Simulation summary

MnP-type PdGe [Pnma], (010) surface, 5.3 Å film by optB86b-vdW => calculated band gap 0.00 eV
InAlGa2O6 [R3] by PBE+D3 (remark: doubtful: it includes the strain energy of another functional's geometry) => ΔHf -2.07 eV per atom
L12 Cu3Au [Pm-3m, No. 221] by rSCAN => N(E) within ~0.2 eV of EF 0.274 states/eV per atom
P2Se3 [P21/c], sheet, 3 layers by PBE+D3(BJ) => calculated band gap 1.52 eV
ordered Sn0.2Si0.8C [R3m, No. 160], neutral vacancy on the carbon sublattice (site 1 of 5), 40-atom supercell, referenced to the pure elements by LDA => formation enthalpy 3.62 eV
Bi3SbTe6 [Cm, No. 8], neutral bismuth-on-tellurium antisite (site 4 of 6), 30-atom supercell, referenced to the pure elements by optB86b-vdW (remark: doubtful: it includes the strain energy of another functional's geometry) => formation enthalpy 0.74 eV
cubic SrTiO3 [Pm-3m] by PBEsol => lattice constant a 3.887 angstrom; vs experimental value: a = 3.905 Å
Ti2Li4SiGeO10 [P-4m2, No. 115] by MACE-MPA-0 (machine-learned potential) (remark: doubtful: the cell and its end members may not have kept one structure) => Li2TiGeO5–Li2TiSiO5 mixing energy (P4/nmm endmembers as reference) 1.497 meV atom⁻¹
ordered SnSe0.25S1.75, 2D sheet by HSE06 (remark: doubtful) => conduction band minimum below the vacuum level 4.80 eV
AsSbSeTe2 [C2] by PBE => N(E) within ~0.4 eV of EF 0.547 states/eV per atom
Sc3BiSeTe5 [Cm, No. 8] by PET-OMAD-S+D3(BJ) (machine-learned potential) => volume per atom 26.0 Å³/atom
NbTaLiNaO6 [R3, No. 146] by GW (G0W0@PBEsol) => calculated band gap 4.85 eV
LiYSi [P-62m, No. 189] by optB88-vdW => volume per atom 20.0 Å³/atom
Ni3Fe2(1 0 0) slab [C2/m, No. 12], 10.7 Å thin film by EAM (force field) => E_surf 1.74 J m-2
ScLa [Pmma, No. 51] by LDA (remark: doubtful: it includes the strain energy of another functional's geometry) => mixing energy relative to Sc and La in the P63/mmc structure 44.92 meV atom⁻¹
rock-salt cadmium oxide(0 0 1) slab, 7.1 Å thin film by MACE-MPA-0 (machine-learned potential) => E_surf 0.53 J m-2; vs experimental value: CdO (Fm-3m): mean surface energy = 0.5 J/m² (rough surface enthalpy from heat of dissolution of powder, heat of solution calorimetry)
MoTa2CN2 [Amm2, No. 38] by revTPSS => N(E) within ~0.4 eV of EF 0.188 states/eV per atom
ordered TaAs0.5P0.5 [Imm2, No. 44] by optB86b-vdW => N(E) within ~0.2 eV of EF 0.140 states/eV per atom
TaGe2, (0001) film, about 9 Å thick, with Al for the outermost Ge by LDA => N(E) within ~0.2 eV of EF 0.673 states/eV per atom
D03 triiron aluminide by PBEsol => net magnetization 1.45 μB per atom; vs experimental value: saturation moment per atom = 1.3 μB
NbV [Cmmm], (100) surface, 4.8 Å film by MACE-MPA-0 (machine-learned potential) => E_surf 2.22 J m-2
CuInSeS [Cc], (010) surface, 11.9 Å film by r2SCAN => E_surf 0.45 J m-2
Al2GaSrSi(11-20) slab [P-3m1, No. 164], 8.4 Å thin film by PET-MAD-S 1.6 (machine-learned potential) => E_surf 0.85 J m-2
SnMg3Se4 [Pm-3m, No. 221] by MACE-MPA-0 (machine-learned potential) => θD from elastic constants 288.8 K
manganese(II) oxide, film, in (001) orientation,, film thickness ~11 Å by PBEsol (remark: not the ground state) => workfunction 3.01 eV
TiZrNbHfO8 [Pm, No. 6] by r2SCAN => maximum local spin moment 0.520 Bohr magnetons
Ti4MoW3C4N4 [P3m1] by PBE => volumetric mass density 9.490 g/cm³, mean NN distance 2.173 angstrom, lattice constant a 5.830 angstrom, cell parameter along the c axis 5.605 angstrom, mean bond length at the W site for 6-fold coordination 2.163 angstrom, mean bond length at the Mo site for 6-fold coordination 2.171 angstrom
Ga4P3As [Pmm2] by GFN1-xTB (tight binding) => volume per atom 22.8 Å³/atom
GaS [R-3m] by PBE+D3(BJ) => ΔHf -0.73 eV per atom; vs experimental value: GaS (P63/mmc): formation enthalpy = -50 kcal/mol (298 K)
WSnO5 [Cm, No. 8] by PBEsol => mean bond length at the Sn site for 5-fold coordination 2.051 angstrom
Mo2WS4Se2 [Cm, No. 8], 2D sheet, layer number N = 1 by HSE06@PBE => calculated lowest direct bandgap 2.294 eV
YbBiSb [Amm2], Pb substituting for Sb (next to 4 Bi, 2 Sb and 6 Yb), 1 in 12 by PBE => N(E) within ~0.4 eV of EF 1.341 states/eV per atom